Simulation summary

r²SCAN run on SnO2 in No. 136, interstitial Ta diffusion, rutile, q = +5 (remark: r2SCAN's barrier changed by -0.42 eV from the smaller supercell to the larger, so it may not be converged in the cell's size; The lowest form's or the saddle's largest moves, in the smaller cell and then in HSE06, add up to over 0.8 Å, so HSE06's value is less sure) finished: [1 0 0] migration barrier = 1.14 eV, upper bound on the migration barrier in the (0 0 1) plane = 1.39 eV, Em (3D, upper bound) = 1.77 eV
RPA+ on HSE06's orbitals run on InP, interstitial Al diffusion, zinc-blende, q = +1 (remark: The program warned of gap_may_close) finished: activation energy for 3D migration = 0.69 eV
r²SCAN run on Ge in No. 227, interstitial Fe diffusion, diamond-cubic, q = 0, unpaired electrons: 2 (remark: The search reached its limit of time before it had tried every likely hop, so a lower path is likelier than usual; By the program's test, r2SCAN's top is a crossing of two electronic states, and not a smooth saddle) finished: migration barrier for 3D diffusion = 0.27 eV
CCSD(T) embedded in RPA+ run on GaP, interstitial Pd diffusion, zinc-blende, q = 0 (remark: The region's orbitals weren't clearly set apart from the rest in both structures, so the two regions may not be alike) finished: activation energy for 3D migration = 0.58 eV
r²SCAN run on GaSb, interstitial C diffusion, zinc-blende, q = 0 finished: activation energy for 3D migration = 0.38 eV
HSE run on Si in No. 227, interstitial Mo diffusion, diamond-cubic, q = 0 (remark: At the highest saddle the closed shell isn't the lowest electronic state; If the spin changes on the way, to 2 unpaired electrons, the barrier in r2SCAN could be as low as 2.26 eV; If the spin changes on the way, to 2 unpaired electrons, the barrier in HSE06 could be as low as 2.20 eV; If the spin changes on the way, to 4 unpaired electrons, the barrier in r2SCAN in the smaller cell could be as low as 2.32 eV) finished: migration barrier for 3D diffusion = 2.61 eV
RPA+ on HSE06's orbitals run on Si3N4, interstitial Na diffusion, β-phase, q = +1 (remark: In this method r2SCAN's two structures are level within 0.03 eV, so they probably aren't its own minimum and saddle, and its own barrier may be higher; this method missed its lab check) finished: [0 0 1] migration barrier = 0.01 eV
r²SCAN run on TiSi2 in No. 70, interstitial N diffusion, C54 finished: [0 1 1] migration barrier = 0.93 eV, Em (3D, upper bound) = 0.96 eV
r²SCAN run on YF3 in No. 62, interstitial Ni diffusion, orthorhombic, q = +2, unpaired electrons: 2 finished: [0 1 0] migration barrier = 1.86 eV, Em (3D, upper bound) = 2.56 eV
CCSD(T) embedded in RPA+ run on KH, v_K migration, rock-salt, q = -1 finished: activation energy for one nearest-neighbor hop (4.00 Å) = 0.51 eV
r²SCAN run on BeO, interstitial H diffusion, wurtzite, q = +1 (remark: this method missed its lab check) finished: energy barrier for diffusion within the (0 0 1) plane = 0.72 eV
r²SCAN run on BN in No. 194, interstitial Co diffusion, hexagonal, q = 0, unpaired electrons: 1 finished: migration energy barrier Em parallel to the (0 0 1) plane = 0.05 eV
r²SCAN run on GaAs in F-43m, Cu migration by the interstitial mechanism, zinc-blende, charge +1 finished: migration barrier for 3D diffusion = 0.22 eV
CCSD(T) embedded in RPA+ run on Sc2O3, O migration by the vacancy mechanism, bixbyite, charge +2 (remark: not checked against measurements) finished: Em (second-shortest jump, 2.74 Å) = 1.31 eV
RPA+ on r2SCAN's orbitals run on ZnS, interstitial Ga diffusion, zinc-blende, q = +3 (remark: this method missed its lab check) finished: activation energy for 3D migration = 2.17 eV
r²SCAN run on Ir in No. 225, interstitial N diffusion, fcc finished: migration barrier for 3D diffusion = 2.29 eV
HSE06 on a learned potential's paths run on ScCuBaTe2Se in No. 63, interstitial Cu diffusion, ion charge: 1, path: the easiest finished: diffusion energy barrier = 0.53 eV
r2SCAN on a learned potential's paths run on CuAu-type InCuS2, v_Cu migration, ion charge: 1, path: the easiest finished: diffusion energy barrier = 1.20 eV
CCSD(T) embedded in RPA+ run on C, H migration by the interstitial mechanism, diamond-cubic, charge +1 finished: activation energy for 3D migration = 0.17 eV
r2SCAN on a learned potential's paths run on TiZn2ON2 in No. 36, v_Zn migration, ion charge: 2, path: the easiest finished: diffusion energy barrier = 0.55 eV
HSE run on AlN, interstitial Ag diffusion, wurtzite, q = +1 (remark: this method missed its lab check) finished: energy barrier for diffusion within the (0 0 1) plane = 0.90 eV
r2SCAN+rVV10 on a learned potential's paths run on Zr5Te6 in No. 164, v_Te migration, path: the easiest finished: diffusion energy barrier = 1.75 eV
HSE run on ordered In0.5Ga0.5As, interstitial Br diffusion, ordered zinc-blende, q = +1 (remark: not checked against measurements) finished: energy barrier for diffusion within the (0 0 1) plane = 1.24 eV
RPA+ on HSE06's orbitals run on Ga2O3, P migration by the interstitial mechanism, β-phase, charge +5 (remark: In r2SCAN a form with the displaced host atom further from the guest, or the host further rearranged, lies up to 0.2 eV below the lowest compact form; this method missed its lab check) finished: [0 1 0] migration barrier = 2.39 eV
HSE run on AlLaO3 in No. 167, interstitial S diffusion, rhombohedral, q = -2 finished: migration barrier for 3D diffusion = 2.22 eV
RPA+ on r2SCAN's orbitals run on Y2O3, Y-vacancy-assisted migration of Y-site Zn, bixbyite, q = -4 (remark: The guest and the vacancy have formal charges of one sign, so they may repel, and be kept together only by the definition; this method missed its lab check) finished: activation energy for 3D migration = 2.43 eV
HSE06 on a learned potential's paths run on Mn3Ba4O10 in No. 64, v_Ba migration, ion charge: 2, path: the easiest finished: diffusion energy barrier = 1.83 eV
HSE run on SiC in No. 216, interstitial Ca diffusion, 3C, q = +2 finished: migration barrier for 3D diffusion = 1.45 eV
CCSD(T) embedded in RPA+ run on ZnSe, interstitial Be diffusion, zinc-blende, q = +2 (remark: this method missed its lab check) finished: activation energy for 3D migration = 1.09 eV
r²SCAN run on ZrO2 in No. 14, interstitial Ru diffusion, monoclinic, q = +1, unpaired electrons: 1 finished: migration energy barrier Em parallel to the (1 0 0) plane = 2.95 eV, Em (3D, upper bound) = 3.54 eV
RPA+ on HSE06's orbitals run on AlAs, interstitial Cr diffusion, zinc-blende, q = +1, unpaired electrons: 5 finished: activation energy for 3D migration = 0.74 eV
RPA+ on r2SCAN's orbitals run on ZnTe, Zn-vacancy-assisted migration of Zn-site Al, zinc-blende, q = -1 (remark: this method missed its lab check) finished: activation energy for 3D migration = 1.51 eV